Calculated properties

crystal	symmetry	system	measured	method	remark	result
TiGeSi	Fdd2	(100) surface, 4.9 Å film	-	DFT (PBE)	-	mean nearest-neighbor separation 2.381 Å; film thickness (nucleus to nucleus) 3.359 Å; minimum distance between any two atoms 2.315 Å
PtNi<sub>2</sub>	P2<sub>1</sub>/m, #11	-	-	DFT (PBE)	-	magnetization M 0.59 μB/atom
Zr<sub>2</sub>SeTe<sub>3</sub>	P3m1, #156	neutral Te-site vacancy (VTe) (site 3 of 3), 24-atom host supercell, chemical potentials taken from the elemental phases	-	PBE+D3(BJ)	-	formation energy 1.58 eV
SnSi3Ge4	Cm	-	-	DFT (PBE)	-	lattice parameter a 15.07 Å; b 4.044 Å; lattice parameter c 7.017 Å; β angle of the conventional unit cell 117.5 degrees
cassiterite (SnO<sub>2</sub>)	-	neutral Li at an interstitial site (Li<sub>i</sub>), supercell of 24 atoms	undoped SnO2 (rutile, P42/mnm): band gap = 3.7 eV (0 K)	DFT (PBEsol)	-	calculated widest DOS gap near the Fermi level E<sub>F</sub> 0.957 eV; calculated energy gap between occupied and unoccupied states 0.000 eV
Ga<sub>2</sub>NAs	R3m, #160	-	-	DFT (LDA)	-	near-Fermi-level density of states (DOS, window half-width ≈ 0.4 eV) 0.145 states/eV per atom
B20 CoGe	P213	(001) surface, 11.6 Å film	-	optB86b-vdW	doubtful: it includes the strain energy of another functional's geometry	surface energy σ 1.65 J/m^2
InGaSeTe	R3m, #160	-	-	DFT (PBEsol)	-	orientationally averaged effective hole mass (harmonic average) 0.157 m₀
Fe<sub>2</sub>Ni	I4/mmm, #139	neutral Fe-site vacancy (VFe), Ni-rich limit, 27-atom supercell	-	PET-OMat-S (machine-learned potential)	-	formation energy 1.74 eV
ZrNb<sub>3</sub>C<sub>2</sub>N<sub>2</sub>	P3m1, #156	-	-	LAK	-	near-Fermi-level density of states (DOS, window half-width ≈ 0.4 eV) 0.343 states/eV per atom
Zr<sub>3</sub>TiO<sub>8</sub>	I-42m, #121	Nb substituting for Zr (NbZr) (8-fold site), on 1 of 12 sublattice sites	-	DFT (PBEsol)	-	calculated widest DOS gap near the Fermi level E<sub>F</sub> 2.838 eV; calculated energy gap between occupied and unoccupied states 0.284 eV
(001)-oriented rutile HfO<sub>2</sub> surface	P4<sub>2</sub>/mnm, #136	4.8-Å-thick slab	HfO2 (phase not stated): electron affinity = 2.5 eV	LAK	-	conduction band minimum below the vacuum level 2.29 eV
(11-20)-oriented K<sub>2</sub>Sn<sub>2</sub>CTe surface	P3m1, #156	5.7-Å-thick slab	-	DFT (PBEsol)	-	workfunction 2.11 eV
sinoite (Si<sub>2</sub>N<sub>2</sub>O)	-	(010) face, 8.3-Å-thick slab	-	DFT (PBEsol)	-	surface energy σ 2.18 J/m^2
GeSi<sub>3</sub>	P3m1, #156	neutral antisite Si on the Ge sublattice (SiGe) (site 3 of 3), supercell of 48 atoms	-	DFT (PBE)	-	calculated widest DOS gap near the Fermi level E<sub>F</sub> 0.298 eV; calculated energy gap between occupied and unoccupied states 0.298 eV
Li<sub>3</sub>Ti<sub>8</sub>O<sub>16</sub>	P-4m2, #115	-	-	DFT (PBE)	-	near-Fermi-level density of states (DOS, window half-width ≈ 0.4 eV) 0.289 states/eV per atom
(10-11)-oriented PtTe surface	R-3m, #166	10.1-Å-thick slab	-	PET-MAD-S 1.6 (machine-learned potential)	-	surface energy σ 0.80 J/m^2
(110)-oriented fcc Co surface	-	6.1-Å-thick slab	Co (fcc, Fm-3m): work function = 5 eV	DFT (PBE)	-	workfunction 3.51 eV
CoCuSi<sub>2</sub>	Pmc2<sub>1</sub>, #26	Pd substituting for Co (PdCo), on 1 of 8 sublattice sites	-	optB86b-vdW	doubtful: it includes the strain energy of another functional's geometry	ΔE<sub>sub</sub> 0.45 eV
Ga<sub>2</sub>SeS	R3m, #160	two-dimensional crystal, 3-layer slab	-	optB88-vdW	doubtful	VBM depth below vacuum 6.05 eV
Au<sub>5</sub>CuSn<sub>6</sub>	P-3m1, #164	Zn substituting for Au (ZnAu) (site 2 of 3), 20% Zn doping	-	DFT (PBEsol)	-	near-Fermi-level density of states (DOS, window half-width ≈ 0.4 eV) 0.356 states/eV per atom
NaSb	P21/c	neutral Na-on-Sb antisite (site 2 of 2), 32-atom cell	undoped NaSb (P21/c): band gap = 0.82 eV	B3LYP+D3(BJ)	-	calculated widest DOS gap near the Fermi level E<sub>F</sub> 1.165 eV; calculated energy gap between occupied and unoccupied states 1.165 eV
CuSnO<sub>2</sub>	P4mm, #99	two-dimensional crystal, 1L	-	RPBE+D3	doubtful	workfunction 4.94 eV
GaAl<sub>2</sub>Sb<sub>3</sub>	P3m1, #156	Sn substituting for Sb (SnSb) (next to 1 Al and 3 Ga), on 1 of 12 sublattice sites	-	revTPSS	doubtful: it includes the strain energy of another functional's geometry	ΔE<sub>sub</sub> 0.77 eV